amorphous phase of In-Ga-Zn-O with 2:1:3 cation stoichiometry, O atom (neighbours Ga at 1.87 Å (which has 4 O), Ga at 1.92 Å (4 O), Zn at 2.00 Å (4 O); 1.8 Å from the defect) at an O vacancy (charge +2; the missing O was bonded to 1 In, 1 Ga and 2 Zn; nearest metals Zn at 2.2 Å, Ga at 2.3 Å, Zn at 2.4 Å, In at 2.6 Å and Zn at 3.4 Å)
functional: LAK with a full core hole on r2SCAN geometries
remark: such values missed their lab check; a learned potential made the glass
oxygen K-edge absorption threshold shift ΔE relative to the same atom in the absence of the defect: -0.12 eV
shift in the center of gravity of the O K-edge absorption relative to the same atom without the defect: -0.44 eV

amorphous phase of In-Ga-Zn-O with 4:1:1 cation stoichiometry, O atom (neighbours In at 2.03 Å (which has 5 O), In at 2.11 Å (5 O), In at 2.19 Å (4 O); 2.59 Å from the defect) at an O vacancy (charge +2; the missing O was bonded to 3 In; nearest metals In at 2.3 Å, In at 2.5 Å, In at 2.8 Å, In at 3.0 Å and In at 3.1 Å)
functional: LAK with a full core hole on r2SCAN geometries
remark: such values missed their lab check; a learned potential made the glass
oxygen K-edge absorption threshold shift ΔE relative to the same atom in the absence of the defect: -0.08 eV
shift in the center of gravity of the O K-edge absorption relative to the same atom without the defect: -0.33 eV